Simulation summary

MoC (P6_3/mmc) was studied in PBE, where its density of states within about 0.4 eV of the Fermi energy equals 0.362 states/eV per atom.
A two-dimensional structure of PtAsF (+3% in-plane uniaxial strain perpendicular to the shortest lattice vector, other dimensions fixed) was studied in PBE (remark: doubtful), where its E_vac − E_VBM equals 5.97 eV.
Within LDA, BN (Fmm2) (-1.2% biaxial strain in the (010) plane) is found to have an energy difference ΔE with respect to the unstrained lattice of 9.249 meV per atom and a mean in-plane stress σ∥ (positive = tensile) of -14.91 GPa.
Pd4C (Pm-3m) was studied in PET-OMat-S (machine-learned potential), where its bulk modulus equals 174 GPa.